{"compound": "SiO2(101) (α-cristobalite, single SiOH: 4.9 nm⁻²)", "system": "C atom (in C12H21O5Ti; bonded to 3 C and Ti; C-C 1.46 to 1.53 Å, C-Ti 2.18 Å) of the adsorbed product of the step O-Ti(C5Me5)(OMe)2* + O3 → O-Ti(OMe)2(C5Me5O3)* (earlier: Ti(C5Me5)(OMe)3 binds at O-H and loses OMe as MeOH), coverage 0.61 per nm²", "method": "r2SCAN+rVV10", "remark": "the product may have lower forms", "vertical position with respect to the top non-H surface atom prior to adsorption [Å]": 3.0}
{"compound": "IGZO (InGaZnO4)", "space_group": "P2/m, #10", "system": "vacancy-N pair (V(Zn)–N(O)), with its cations ordered, on the O site with 3 In + 1 Zn neighbours at a mean 2.12 Å, and after taking an electron on the O site with 2 Ga + 2 Zn neighbours at a mean 1.99 Å, net spin 0 μB at charge +3 and 1 μB at charge +2", "method": "r2SCAN + one-dimensional multiphonon theory with HSE06 coupling", "remark": "it has rearranged away from the named sites; the same atoms are lower as another defect; from an extrapolated curve; other routes probably dominate; such values missed their lab check badly, and real capture can be far faster", "direct multiphonon electron capture cross-section at 300 K, charge state +3 [cm²]": 7.5e-15}
{"compound": "4H-silicon carbide", "space_group": "P63mc, #186", "system": "vanadium at the Si position paired with Al at the Si position, 4H polytype, charge -1, spin 1/2, on the hexagonal site of Si and the quasi-cubic site of Si, about Cs symmetry, nucleus: C with 2 Si at 1.84 Å, 1 V at 1.92 Å and 1 Al at 2.00 Å, 1.92 Å from the atom with the most spin", "method": "r2SCAN on HSE06 geometries", "net unpaired spin inside the atomic Voronoi polyhedron [electrons]": -0.024}
{"compound": "surface-chlorinated monoclinic HfO2(-111) (Cl coverage: 9.2 atoms/nm²)", "system": "reaction Hf* + 4 Cl* + 4 CH3COOH(g) → Hf vacancy + Hf(CH3COO)4(g) + 4 HCl(g) at a top Hf atom (originally bonded to 4 O and 3 Cl), 1.31 nm² cell", "method": "RPBE//r2SCAN+rVV10", "remark": "r2SCAN+rVV10 missed its lab check on which materials etch; includes the strain of a crowded layer; may include a rearrangement of the surface", "energy change of the overall reaction per etched atom [eV]": -1.93}
{"compound": "a-In–Ga–Zn–O with cation ratio In:Ga:Zn = 1:2:1", "system": "Ga atom (bonded to 4 O; to 5 O without the defect; 2.31 Å from the defect) at an O vacancy with one H 2.4 Å away (charge -1; as H on metal; the missing O was bonded to 3 Ga; the metals nearest to the vacant site are Ga at 1.4 Å, Zn at 2.0 Å, Ga at 2.3 Å, Zn at 3.0 Å and Ga at 3.2 Å)", "method": "DFT-r2SCAN", "remark": "not checked against measurements; a learned potential made the glass; metals trap two of the electrons, and in HSE06 such forms are almost never as stable as charge +1; without the cell's charged background, about 0.2 eV higher per unit of positive charge; with the core hole its sign may differ", "Ga 1s binding energy shift in the initial-state approximation, relative to the Ga mean in the pristine film [eV]": 0.10, "Ga 1s binding energy shift without final-state effects, relative to the same atom in the absence of the defect [eV]": 0.20}
{"compound": "Al(CH3)2 adsorbed on Al-terminated θ-CuAl2(001) precovered with 2.2 Me-amd per nm²", "system": "1.83 nm² cell, Me-amd: N,N'-dimethylacetamidinate", "method": "rev-vdW-DF2", "remark": "this method missed its lab check on clean surfaces; the layer has a lower arrangement that the search missed", "formation energy relative to Al(s), CH4(g) and H2(g) [eV]": 0.53}
{"compound": "the reaction Ru(dmbd)(CO)3* → Ru(dmbd)(CO)2* + CO* on Ru(0001) precovered with 7.5 CO per nm²", "system": "1.59 nm² cell, dmbd: 2,3-dimethylbutadiene", "method": "harmonic transition-state theory on rev-vdW-DF2", "remark": "this method missed its lab check on clean surfaces' barriers; may be too fast, as any rise to the separated fragments isn't counted", "base-10 logarithm of the forward reaction rate constant in s⁻¹ at 200 °C": 11.0, "base-10 logarithm of the forward reaction rate constant in s⁻¹ at 300 °C": 11.4, "base-10 logarithm of the forward reaction rate constant in s⁻¹ at 400 °C": 11.6, "log10 γ (reaction probability per gas-phase collision with the surface, no blocking by the layer, 300 °C)": 0.0}
{"compound": "product-side complex on the gas-phase ligand-exchange pathway from Ti(CH3)Cl3 + Zn(C2H5)2 to Ti(C2H5)(CH3)Cl2 + Zn(C2H5)Cl", "system": "singlet", "method": "PW6B95-D3(BJ)//ωB97X-D3(BJ)", "remark": "not checked against measurements", "enthalpy relative to the separated reactants at 298 K [kJ/mol]": -48.5}
{"compound": "the gas-phase protolysis Sn(OH)2Cl2 + H2O → Sn(OH)3Cl + HCl", "method": "PW6B95-D3(BJ)//ωB97X-D3(BJ)", "remark": "the same calculation in ωB97M-V missed its lab check on activation energies; the saddle lies below the separated products", "enthalpic barrier at 298 K from infinitely separated reactants along the singlet reaction path [kJ/mol]": 39.5}
{"compound": "monoclinic zirconium oxide", "space_group": "P21/c, #14", "system": "Ta-Mg pair (Ta(Zr)–Mg(Zr)), charge -2, spin 1/2, about C1 symmetry, nucleus: Mg with 6 O at 2.04 to 2.28 Å, part of the defect, 3.17 Å from the atom with the most spin", "method": "r2SCAN on HSE06 geometries", "CQ(²⁵Mg) [MHz]": 3.68, "net unpaired spin inside the atomic Voronoi polyhedron [electrons]": 0.001}
{"compound": "SiO2 on Si(111)", "system": "Si atom (bonded to 4 Si at 2.31 to 2.35 Å; 4.0 Å from the defect's centre; 4.2 Å into the Si from the interface) at a Si vacancy (charge -1; spin moment 1 μB; 0.9 Å into the Si from the interface) in a stack", "method": "PBEsol ΔSCF on HSE06 geometries", "remark": "atoms' shifts narrowly missed their lab check; one small model of the interface; the carrier is trapped on other atoms nearby; the frozen core made Si's shifts 12% too large in test molecules; not converged with the cell's size", "Si 2p ΔBE, initial-state part (with defect minus without, same atom) [eV]": -0.44}
{"compound": "a-In-Ga-O (cation ratio In:Ga = 1:5)", "system": "Ga atom (bonded to 4 O and 1 H; to 5 O without the defect; 1.89 Å from the defect) at an O vacancy with one H 3.2 Å away (charge -1; as H on metal; the missing O was bonded to 3 Ga; the metals nearest to the vacant site are Ga at 1.6 Å, In at 1.8 Å, Ga at 2.1 Å, Ga at 3.1 Å and Ga at 3.4 Å)", "method": "DFT-r2SCAN", "remark": "not checked against measurements; a learned potential made the glass; metals trap two of the electrons, and in HSE06 such forms are almost never as stable as charge +1; without the cell's charged background, about 0.2 eV higher per unit of positive charge; with the core hole its sign may differ", "Ga 1s binding energy shift in the initial-state approximation, relative to the Ga mean in the pristine film [eV]": 0.47, "Ga 1s binding energy shift without final-state effects, relative to the same atom in the absence of the defect [eV]": 0.37}